crystal	symmetry	case	theory	result
RbNbSe3	Cmc21	+2% biaxial strain in the (001) plane	DFT (r2SCAN)	longest Se bond length in the first coordination shell 2.910 angstrom; strain perpendicular to the (001) plane -0.260 %
Hf2TiSe3S3	P1	at 3 GPa	r2SCAN+D3(BJ)	longest Se bond length in the first coordination shell 2.646 angstrom; volume strain εV -6.959 %
Zn3MgS3Se	Amm2, #38	(001) in-plane biaxial strain of -2%	DFT (r2SCAN)	longest Se bond length in the first coordination shell 2.446 angstrom; strain perpendicular to the (001) plane 2.427 %
Pt2Cs4S2TeSe	Cm, #8	at 2 GPa	DFT (r2SCAN)	longest Se bond length in the first coordination shell 2.487 angstrom; volume strain εV -5.885 %
WMo2Se6	Cm, #8	at 1.5 GPa	HSE06+D3	longest Se bond length in the first coordination shell 2.505 angstrom; volume strain εV -3.863 %
ScLaNa2SeS3	Pm, #6	(010) in-plane biaxial strain of -1%	DFT (r2SCAN)	longest Se bond length in the first coordination shell 3.002 angstrom; strain perpendicular to the (010) plane 0.546 %
Se	C2/m	at 2 GPa	rVV10	longest Se bond length in the first coordination shell 2.376 angstrom; volume strain εV -9.182 %
TeSe2	C2/m	-3% biaxial strain in the (100) plane	rev-vdW-DF2	longest Se bond length in the first coordination shell 2.412 angstrom
Sc2Se2Te	Immm, #71	(100) in-plane biaxial strain of +1.5%	DFT (r2SCAN)	longest Se bond length in the first coordination shell 2.744 angstrom; strain perpendicular to the (100) plane -0.704 %
monoclinic InSe	C2/m, #12	-	r2SCAN+D3(BJ)	longest Se bond length in the first coordination shell 2.685 angstrom
TiHf2S5Se	Cm, #8	uniaxial [100] strain of +4.5%	r2SCAN+D3(BJ)	longest Se bond length in the first coordination shell 2.647 angstrom; mean lateral strain ε_lat -0.787 %
TiZr3Se2Te6	P2/m, #10	(001) in-plane biaxial strain of +2%	r2SCAN+D3(BJ)	longest Se bond length in the first coordination shell 2.710 angstrom; strain perpendicular to the (001) plane -0.802 %